First-principles data

formula  space group  case  functional  result
NiIr2Si2  P-3m1, trigonal  constrained to the RuIr2Si2 lattice  TM  DOS within ~0.2 eV of EF 0.572 states/eV per atom
ScNbCN  P-6m2  -  PBEsol  DOS within ~0.2 eV of EF 0.368 states/eV per atom
HfPd  P4/nmm, tetragonal  (110) plane strained biaxially by -3%  r2SCAN+rVV10  DOS within ~0.2 eV of EF 0.736 states/eV per atom; avg. Fermi velocity vF 3.076 10⁵ m/s
RuCo4  I4/m, tetragonal  -  LDA  DOS within ~0.2 eV of EF 1.433 states/eV per atom; spin polarization near the Fermi level -13.20 %; highest spin magnetic moment among all atomic sites 0.919 Bohr magnetons
NiAs-type MoN  P63/mmc  +5.4% shear strain between [11-20] and [1-100]  WC  DOS within ~0.2 eV of EF 0.494 states/eV per atom; avg. Fermi velocity vF 6.610 10⁵ m/s
Ti4TaGe5  P4/mmm, tetragonal  -  LDA  DOS within ~0.2 eV of EF 0.675 states/eV per atom
NiGaPb2O6  R3, rhombohedral  -  PBEsol  DOS within ~0.2 eV of EF 0.323 states/eV per atom; spin polarization near the Fermi level 4.12 %; highest spin magnetic moment among all atomic sites 1.485 Bohr magnetons
La2PdCuO6  R-3, rhombohedral  (0001)-plane biaxial strain: +3%, cell clamped out of plane  r²SCAN  DOS within ~0.2 eV of EF 0.476 states/eV per atom; strain energy 25.31 meV per atom; mean in-plane stress (negative in compression) 10.68 GPa
Ni3In2Sn3  R-3m, rhombohedral  -  HISS  DOS within ~0.2 eV of EF 0.307 states/eV per atom
Mg6BiSbN  F-43m, cubic  (001)-plane biaxial strain: +3%, cell clamped out of plane  r²SCAN  DOS within ~0.2 eV of EF 0.391 states/eV per atom; strain energy 11.48 meV per atom; mean in-plane stress (negative in compression) 2.989 GPa
MoP2  Cmc21, orthorhombic  -  AM05  DOS within ~0.2 eV of EF 0.173 states/eV per atom
Re2SSe3  P3m1, trigonal  -  r²SCAN  DOS within ~0.2 eV of EF 0.941 states/eV per atom